First-principles data

Q: What does GGA-PBEsol give for In3As2Sb (110) in Cmc21, no. 36 (13.0 Å film)?
A: The calculated energy band gap is 0.7 eV.

Q: What does HSE give for W3Ta5 (110) in P4/mmm, no. 123 (11.4 Å film)?
A: The calculated energy band gap is 0.0 eV.